Calculated properties

[r2SCAN+rVV10] single Cu adatom at an Ge-substituted close-packed step of Cu(100), with every second edge atom replaced by Ge (remark: the added element's arrangement is assumed): distance to the nearest Cu atom (at the step's foot) = 2.39 Å, Bader charge (at the step's foot) = 0.03 e, magnitude of its Hirshfeld spin moment (at the step's foot) = 0.00 μB